r2SCAN meta-GGA run on m-HfO₂, (Sr_Hf + Si_Hf) complex (remark: the host may rearrange around Si_Hf–Sr_Hf(0)) finished: transition level above valence band (0/-2) = 0.84 eV
HSE06 hybrid DFT run on HgBeSe2 (Pna21), Al on Be's site finished: transition level above valence band (+1/0) = 1.91 eV, transition level below conduction band (+1/0) = 0.01 eV
HSE06 hybrid DFT run on AgCuCdGeSe4 (I-4), Mg on Cu's site finished: transition level above valence band (+1/0) = 0.81 eV, transition level below conduction band (+1/0) = 0.00 eV
HSE06 hybrid DFT run on 8H-SiC (P6₃mc), As_Si defect, Wyckoff position 2b at (1/3, 2/3, 0.38) (remark: further charges may be stable) finished: transition level above valence band (+1/0) = 2.60 eV, transition level below conduction band (+1/0) = 0.05 eV; vs experimental value: SiC (4H, P63mc): defect level below the conduction band = 67 meV (for As, donor, hexagonal site, Hall effect), defect level below the conduction band = 127 meV (for As, donor, cubic site)
r2SCAN+rVV10 with HSE06 band edges run on Mg(NH3)2Cl2 (C2/m), O on N's site (remark: The perfect crystal gains by a distortion that a defect or a carrier set off in another calculation, so it is probably unstable at 0 K, and these numbers are for the undistorted form) finished: transition level above valence band (+1/-1) = 3.53 eV, transition level below conduction band (+1/-1) = 2.84 eV
DD-RSH-CAM run on stillwellite-type BaBPO₅, K_Ba defect (remark: further charges may be stable) finished: transition level above valence band (0/-1) = 2.16 eV, transition level below conduction band (0/-1) = 7.82 eV
DD-RSH-CAM run on Sr₂Sc₂(B₂O₅)(BO₃)₂ (P1̄), Zr_Sc defect finished: transition level above valence band (+1/0) = 6.49 eV, transition level below conduction band (+1/0) = 2.21 eV
HSE06 hybrid DFT run on Ag₂TeO₃ (P2₁/c), Vac_Ag defect, Wyck. 4e, frac. coords [0.26, 0.75, 0.89] (remark: further charges may be stable) finished: transition level above valence band (0/-1) = 0.31 eV, transition level below conduction band (0/-1) = 2.80 eV
r2SCAN with HSE06 band edges run on Cu₂Al₂SeS₃ (C2), F_Se defect finished: transition level above valence band (+1/-1) = 2.08 eV, transition level below conduction band (+1/-1) = 0.77 eV
r2SCAN with HSE06 band edges run on pabstite (BaSnSi₃O₉), F_O defect, 12l site at (0.09, 0.41, 0.11) finished: transition level above valence band (+1/-1) = 4.56 eV, transition level below conduction band (+1/-1) = 1.24 eV
HSE06 hybrid DFT run on CsSmSiS₄ (P2₁2₁2₁), Al_Si defect (remark: further charges may be stable; 4f levels left out) finished: transition level above valence band (+1/-1) = 0.67 eV, transition level below conduction band (+1/-1) = 3.15 eV
r2SCAN+rVV10 with HSE06 band edges run on Bi₃AsTe₆ (R3m), Vac_Te defect, Wyck. 3a, frac. coords. 0 0 0.7 (remark: further charges may be stable) finished: transition level above valence band (+2/0) = 0.49 eV, transition level below conduction band (+2/0) = 0.16 eV
HSE06 hybrid DFT run on Ba₂InSbSe₅ (Cmc2₁), In_Sb defect (remark: further charges may be stable; By its imaginary polar vibration the perfect crystal would distort at 0 K, and these numbers are for the undistorted form) finished: transition level above valence band (0/-2) = 1.39 eV, transition level below conduction band (0/-2) = 0.09 eV
r2SCAN with HSE06 band edges run on thenardite-type Ag₂SO₄, Vac_Ag defect (remark: further charges may be stable) finished: transition level above valence band (0/-1) = 1.12 eV, transition level below conduction band (0/-1) = 1.89 eV
DD-RSH-CAM run on LaHPo (P6̄m2), Vac_H defect finished: transition level above valence band (+1/0) = 1.57 eV, transition level below conduction band (+1/0) = 0.74 eV
HSE06 hybrid DFT run on ScIn(BO₃)₂ (R3̄), Be_B defect (remark: further charges may be stable) finished: transition level above valence band (+1/0) = 0.23 eV, transition level below conduction band (+1/0) = 5.75 eV, transition level above valence band (0/-1) = 0.95 eV, transition level below conduction band (0/-1) = 5.02 eV
PBE0 run on zircon-type HfSiO₄, (N_O + F_O) complex (remark: the host may rearrange around F_O–N_O(-2)) finished: transition level above valence band (0/-2) = 6.31 eV
DD-RSH-CAM run on HgCd2SeS2 (Cmc21), Hg vacancy finished: transition level above valence band (+4/+2) = 0.16 eV, transition level below conduction band (+4/+2) = 1.65 eV, transition level above valence band (+2/0) = 0.93 eV, transition level below conduction band (+2/0) = 0.88 eV, transition level above valence band (0/-2) = 1.02 eV, transition level below conduction band (0/-2) = 0.78 eV
HSE06 hybrid DFT run on Cu₂MgO₄ (I4₁/a), F_O defect (remark: further charges may be stable) finished: transition level above valence band (+1/0) = 1.35 eV, transition level below conduction band (+1/0) = 0.77 eV
r2SCAN+rVV10 with HSE06 band edges run on Bi₄(P₂Se₆)₃ (P1̄), S_Se defect, lattice site 2i, frac. coords [0.17, 0.78, 0.3] finished: transition level above valence band (+1/0) = 0.07 eV, transition level below conduction band (+1/0) = 1.98 eV
DD-RSH-CAM run on C₈H₁₄ClGaN₆S₂ (P1̄), Vac_H defect, lattice site 2i, frac. coords [0.22, 0.23, 0.76] finished: transition level above valence band (+1/0) = 0.35 eV, transition level below conduction band (+1/0) = 3.18 eV, transition level above valence band (0/-1) = 2.73 eV, transition level below conduction band (0/-1) = 0.80 eV
DD-RSH-CAM run on Bi₃(TeO₆)(BO₃) (P6₃), Co_Te defect (remark: further charges may be stable) finished: transition level above valence band (-3/-4) = 1.70 eV, transition level below conduction band (-3/-4) = 3.15 eV
r2SCAN with HSE06 band edges run on tetrabasic lead sulfate (Pb₅O₄(SO₄)), Hᵢ defect (remark: further charges may be stable) finished: transition level above valence band (+1/-1) = 2.81 eV, transition level below conduction band (+1/-1) = 0.64 eV
r2SCAN with HSE06 band edges run on Ga₇BN₈ (Cm), N_B defect finished: transition level above valence band (-1/-2) = 3.06 eV, transition level below conduction band (-1/-2) = 0.33 eV
r2SCAN+rVV10 with HSE06 band edges run on AgCd₂GaSe₄ (I4̄2m), F_Se defect finished: transition level above valence band (+1/-1) = 1.25 eV, transition level below conduction band (+1/-1) = 0.20 eV
r2SCAN with HSE06 band edges run on Ca5Ga2As6 (Pbam), Se on As's site, site 4h at 0.16 0.1 0.5 finished: transition level above valence band (+1/0) = 0.52 eV, transition level below conduction band (+1/0) = 0.18 eV, transition level above valence band (0/-1) = 0.53 eV, transition level below conduction band (0/-1) = 0.17 eV
HSE06 hybrid DFT run on Ba2BiInS5 (Cmc21), Sn on In's site (remark: further charges may be stable) finished: transition level above valence band (+1/-1) = 1.70 eV, transition level below conduction band (+1/-1) = 0.57 eV
HSE06 hybrid DFT run on galena (PbS), Taᵢ defect (remark: further charges may be stable) finished: transition level above valence band (+2/+1) = 0.81 eV, transition level below conduction band (+2/+1) = 0.00 eV, transition level above valence band (+1/0) = 0.81 eV, transition level below conduction band (+1/0) = 0.00 eV
r2SCAN+rVV10 with HSE06 band edges run on Hg₂PBrCl (C2/m), Hᵢ defect finished: transition level above valence band (+1/-1) = 1.75 eV, transition level below conduction band (+1/-1) = 0.39 eV
HSE06 hybrid DFT run on B1 MgO, (Ti_Mg + F_O) complex (remark: at or just beyond a band edge in HSE06) finished: transition level above valence band (0/-1) = 6.83 eV, transition level below conduction band (0/-1) = -0.28 eV
DD-RSH-CAM run on MgZnTeSe (R3m), Vac_Se defect finished: transition level above valence band (+2/0) = 1.17 eV, transition level below conduction band (+2/0) = 1.95 eV, transition level above valence band (0/-1) = 2.62 eV, transition level below conduction band (0/-1) = 0.49 eV, transition level above valence band (-1/-2) = 2.97 eV, transition level below conduction band (-1/-2) = 0.15 eV
r2SCAN with HSE06 band edges run on titanite-type CaGe2O5 (C2/c), N on O's site, site 8f at 0.19 0.44 0.93 finished: transition level above valence band (+3/+2) = 0.55 eV, transition level below conduction band (+3/+2) = 4.07 eV, transition level above valence band (0/-1) = 2.12 eV, transition level below conduction band (0/-1) = 2.51 eV